First-principles data

MoFeP (space group Pnma) by GGA-PBE -> maximum local spin moment 0.000 Bohr magnetons
Zr5CuPb3 (space group P63/mcm, no. 193) by MACE-MPA-0 (machine-learned potential) (remark: without LO-TO splitting) -> ω_max(Γ) 201 1/cm
Ce4AuPdCu2 (space group Pmmm, no. 47), at 2 GPa by GGA-PBE -> density of states within about 0.2 eV of the Fermi energy 2.180 states/eV per atom
Cd3SSeTe (space group P3m1, no. 156), -1% biaxial strain in the (11-20) plane by GGA-PBEsol -> mean atomic volume 28.7 Å³/atom
Se (elemental selenium) (space group P3121, no. 152), -1% biaxial strain in the (0001) plane by PBE+D3(BJ) -> strain perpendicular to the (0001) plane 0.575 %
Sr2TiRuO6 (space group P4/mmm, no. 123), +3% shear strain between [100] and [001] by GGA-PBE -> density of states within about 0.2 eV of the Fermi energy 0.352 states/eV per atom, spin polarization P close to the Fermi level 21.85 %, maximum local spin moment 0.483 Bohr magnetons, strain energy 2.912 meV atom⁻¹, tangential stress 2.534 GPa
SnSiO4 (space group C2, no. 5), +1.5% uniaxial strain along [010], other dimensions held by vdW-DF-C09 -> computed bandgap 2.95 eV
NiCu2 (space group I4/mmm), +1.6% biaxial strain in the (001) plane by DFT-LDA -> mean atomic volume 10.6 Å³/atom